Calculated properties

compound & system & functional & remark & result \\
\hline
Sn(NMe2)4 adsorbed on bare In0.5Ga0.5As(110) & intact molecule, surface coverage 0.51 nm^-2 & RPBE-D3//r2SCAN+rVV10 & the same calculation in r2SCAN+rVV10 missed its lab check; partly dissociated, with a bond stretched by over 18%; the alloy is an ordered stand-in & adsorption energy (negative if bound) -1.71 eV \\
octafluorocyclobutane adsorbed on chlorinated monoclinic HfO2(-111), with 2.3 terminal Cl and 6.9 bridging Cl per nm² & intact molecule, surface coverage 0.76 nm^-2 & HSE06-D3//r2SCAN+rVV10 & not checked against measurements & adsorption energy (negative if bound) -0.32 eV \\
Al-terminated θ-CuAl₂(001) precovered with 2.2 dmap per nm², with AlI₃ adsorbed & 1.83 nm² cell, dmap: 1-dimethylamino-2-propoxide & r2SCAN+rVV10//rev-vdW-DF2 & the same calculation in rev-vdW-DF2 missed its lab check on clean surfaces; the surface itself rearranges & adsorption energy E_ads (negative = bound) -2.28 eV \\
HI adsorbed on Si-terminated tetragonal MoSi2(112) precovered with 5.6 I per nm² & 1.24 nm² cell & optB88-vdW//rev-vdW-DF2 & the same calculation in rev-vdW-DF2 missed its lab check on clean surfaces; the surface itself rearranges; the search may have missed a lower arrangement of the layer & adsorption energy E_ads (negative = bound) -0.30 eV \\
SiH₂I₂ adsorbed on the Ru/Si-terminated (110) facet of RuSi with CsCl-type structure at an I precoverage of 5.1 per nm² & A = 0.97 nm² & optB88-vdW//rev-vdW-DF2 & the same calculation in rev-vdW-DF2 missed its lab check on clean surfaces & adsorption energy E_ads (negative = bound) -0.61 eV \\
EtSH adsorbed on bare Si(111), with adatoms and rest atoms (2×2) & intact molecule, surface coverage 0.65 nm^-2 & HSE06-D3//r2SCAN+rVV10 & the same calculation in r2SCAN+rVV10 missed its lab check; at best metastable, as a reacted form is lower in r2SCAN+rVV10 & adsorption energy (negative if bound) -0.92 eV \\
Ru(EtCp)2 adsorbed on amorphous Al2O3 with 7.2 F per nm² & coverage 0.45 per nm², intact & r2SCAN+rVV10 & not checked against measurements; one small patch, and a learned potential made the glass; the surface is metastable, as it has a lower form & adsorption energy (negative if bound) -1.27 eV \\
adsorbed SiH₄ on the silicon-terminated (111) surface of NiSi₂ already bearing 5.2 CH₂CHCH₂ per square nanometer & A = 1.15 nm² & optB88-vdW//rev-vdW-DF2 & the same calculation in rev-vdW-DF2 missed its lab check on clean surfaces; the surface itself rearranges; the layer has a lower arrangement that the search missed; the search may have missed a lower arrangement of the layer & adsorption energy E_ads (negative = bound) -0.33 eV; change in E_ads with respect to the pristine surface (positive = less strongly bound) -0.07 eV \\
AlH3 adsorbed on Al-terminated D023-ZrAl3(110) & - & optB88-vdW//rev-vdW-DF2 & the same calculation in rev-vdW-DF2 missed its lab check & adsorption energy E_ads (negative = bound) -2.12 eV; energy of formation from Al(s) and H₂(g) -0.91 eV \\
Cl adatom on I-precovered, Si-terminated TaSi₂(10-12) (6.5 I/nm²) & A = 1.53 nm² & r2SCAN+rVV10//rev-vdW-DF2 & the same calculation in rev-vdW-DF2 missed its lab check on clean surfaces; the surface itself rearranges; the search may have missed a lower arrangement of the layer & adsorption energy E_ads (negative = bound) -2.92 eV; change in E_ads with respect to the pristine surface (positive = less strongly bound) 0.80 eV \\
HNMe2 adsorbed on hydroxylated monoclinic ZrO2(001), with 7.5 bridging OH per nm² & coverage 0.93 per nm², intact & ωB97M-V//r2SCAN+rVV10 & not checked against measurements & adsorption energy (negative if bound) -1.18 eV \\
MgCp2 adsorbed on α-cristobalite SiO2(101) with 4.9 F per nm² & intact molecule, surface coverage 0.61 nm^-2 & ωB97M-V//r2SCAN+rVV10 & not checked against measurements & adsorption energy (negative if bound) -0.49 eV \\